{"compound": "CuGa", "space_group": "C2/m, monoclinic", "method": "r2SCAN", "calculated E_g [eV]": 0.00}
{"compound": "Si: silicon with 1 N and 2 Si added, structure 4fe6fe", "method": "PBEsol", "energy difference ΔE with respect to the starting configuration [eV]": 0.98}